Simulation summary

HgRb2F4 in I4/mmm by r2SCAN meta-GGA => electron DOS mass 0.65 m_e, electron effective mass in the lightest direction 0.60 m_e, heaviest principal electron mass 0.79 m_e, vertical energy gap from the conduction band edge to the next band up 4.04 eV, hole density-of-states effective mass 2.44 m_e, minimum eigenvalue of the hole effective-mass tensor 0.64 m_e